Computed values

At the GGA-PBE level, the (110) face of ZnCdMg₂O₄ (P4mm) (slab thickness = 8.8 Å) shows an EA of 3.31 eV.

According to HSE06@PBE, the (010) face of TaAlLi₄O₆ (Amm2) (slab thickness = 15.5 Å) has an EA of 1.21 eV.

At the HSE06@PBE level, the (001) face of orthorhombic perovskite barium zirconium sulfide (slab thickness = 10.4 Å) shows an EA of 4.30 eV.

According to GGA-PBE, the (11-20) surface of InGaAlAs3 (P3m1) (8.2 Å film) has an EA of 3.78 eV.

At the PBE+D4 level, the (101) face of Bi₂O₂Te (bismuth oxytelluride) (I4/mmm) (slab thickness = 3.8 Å) shows an EA of 3.79 eV.

According to HSE06@PBE, a two-dimensional (2D) nanosheet of SnGeSeTe (Pmc2₁) (4-layer slab) (remark: doubtful) has an EA of 3.47 eV.

At the GGA-PBE level, a two-dimensional (2D) nanosheet of GaIn₃Se₄ (remark: doubtful) shows an EA of 4.18 eV.

At the GGA-PBEsol level, the (100) face of CuBiSeO (P4/nmm) (slab thickness = 7.9 Å) shows an EA of 3.75 eV.

At the BLYP level, the (110) surface of orthorhombic tridymite (SiO2) (C2221) (13.2 Å film) shows an EA of 4.76 eV. In the lab, SiO2 (amorphous) shows an electron affinity of 0.9 eV (298 K).

According to GGA-PBE, a film, in (112̄0) orientation, of CrNaSe₂ (thickness ≈ 8 Å, indices referred to the ordered cell, Ag substituted for the outermost Na) has an EA of 4.81 eV.

According to RPBE, the (110) face of B2 cesium chloride (slab thickness = 11.2 Å) has an EA of 0.80 eV.

At the DFT-LDA level, a two-dimensional (2D) nanosheet of Sc₂Se₂Te (R3m) (3-layer slab) (remark: doubtful) shows an EA of 5.62 eV.

At the r²SCAN+D3(BJ) level, the (110) face of zinc-blende aluminum arsenide (slab thickness = 6.0 Å) shows an EA of 4.97 eV. In experiments on AlAs (zincblende, F-43m), the electron affinity is 3.5 eV (298 K).

According to r²SCAN+rVV10, a two-dimensional (2D) nanosheet of BiSbSeTe₂ (R3m) (2-layer slab) (remark: doubtful) has an EA of 4.07 eV.

At the r²SCAN+D3(BJ) level, a two-dimensional (2D) nanosheet of 24H-cadmium iodide (thickness 1 layer) shows an EA of 3.74 eV.

At the PW91 level, the (100) face of Li₃PS₄ (lithium thiophosphate) (I4̄2m) (slab thickness = 8.3 Å) shows an EA of 3.41 eV.

At the GGA-PBE level, the (110) face of MgTe (magnesium telluride) (F4̄3m) (slab thickness = 16.1 Å) shows an EA of 3.36 eV.

According to GGA-PBEsol, the (010) face of Si₂GeN₄ (P2₁/m) (slab thickness = 4.5 Å) has an EA of 5.53 eV.

At the GGA-PBE level, the (110) face of GeSiO₄ (C222₁) (slab thickness = 15.2 Å) shows an EA of 4.13 eV.

At the GGA-PBE level, the (100) face of HfGeO₄ (hafnium germanate) (Cmmm) (slab thickness = 9.8 Å) shows an EA of 7.15 eV.

According to GGA-PBEsol, the (001) surface of SiGe (C2/c) (5.6 Å film, hydrogen-capped) has an EA of 3.21 eV.

At the r²SCAN level, a two-dimensional (2D) nanosheet of BAs (boron arsenide) (P6̄m2) (3-layer slab) shows an EA of 4.24 eV.

At the DFT-LDA level, the (112̄0) face of SnPbSSe (R3m) (slab thickness = 8.4 Å) shows an EA of 3.71 eV.

At the GGA-PBE level, the (112̄0) face of Cu₂CaSrSb₂ (P3̄m1) (slab thickness = 6.8 Å) shows an EA of 3.65 eV.

At the DFT-LDA level, a two-dimensional (2D) nanosheet of MgGeBr₆ (R3) (thickness 1 layer) shows an EA of 5.82 eV.

According to GGA-PBE, the (112̄0) face of GaInAsSb (R3m) (slab thickness = 4.3 Å) has an EA of 3.64 eV.

At the GGA-PBE level, the (001) face of monoclinic zirconia (slab thickness = 10.6 Å) (remark: doubtful: the cells may differ in a second way, such as a distortion that only some of them made, so their differences needn't come from the stated change) shows an EA of 3.18 eV. In experiments on ZrO2 (phase not stated), the electron affinity is 2.07 eV.

At the r²SCAN level, the (100) face of GeSi₅ (I4̄m2) (H-passivated thin film, t = 5.8 Å) shows an EA of 3.25 eV.

At the r²SCAN+rVV10 level, the (100) face of Si₅C (I4̄m2) (H-passivated thin film, t = 5.4 Å) shows an EA of 3.77 eV.

According to GGA-PBE, a sheet of 3R-MoSe2 (R3m) (1 layer) has an EA of 3.95 eV.

At the LAK level, the (010) face of Zn₂CdMgTe₄ (Cm) (slab thickness = 8.8 Å) shows an EA of 3.13 eV.

According to PBEsol+D3(BJ), the (100) face of CdSb (cadmium antimonide) (Pbca) (slab thickness = 12.8 Å) has an EA of 4.02 eV.